According to rev-vdW-DF2, Mo(PhEt) adsorbed on Mo(110) precovered with 8.0 O per nm² (1.12 nm² cell, PhEt: ethylbenzene) has a shortest Mo_ads–Mo_surf distance of 2.56 Å, a length of the longest C-C bond within the adsorbed species of 1.53 Å and a maximum Mo–C bond distance in the adsorbate of 2.37 Å.
At the rev-vdW-DF2 level, Mo/N-terminated β-Mo2N(001) with adsorbed Mo(NH)Cl2 shows a shortest Mo_ads–Mo_surf distance of 2.66 Å, a smallest bond length between Cl of the adsorbate and Mo of the surface of 2.48 Å, a smallest bond length between N of the adsorbate and Mo of the surface of 2.03 Å, a maximum Mo–Cl bond distance in the adsorbate of 2.69 Å, a molybdenum–nitrogen bond length in the adsorbate of 1.86 Å and a nitrogen–hydrogen bond length in the adsorbate of 1.02 Å.